Computed values

With PET-MAD-S 1.6 (machine-learned potential), we obtain for the scandium niobium telluride Sc4NbTe4 [C2/m] a cell volume per atom of 25.9 Å³ per atom.